Computed values

GaMg2Ni2 (010) surface (C2/c), nonmagnetic calculation; DFT (r2SCAN); surface energy per unit area: 1.4 J/m²
CaMoN3 (100) surface (C2/m); DFT (r2SCAN); surface energy per unit area: 0.9 J/m²
NbIrGe (Pnma), (210) surface; DFT (r2SCAN); surface energy per unit area: 1.9 J/m²
O2SrY2 (001) surface (I4/mmm); DFT (PBEsol); surface energy per unit area: 0.6 J/m²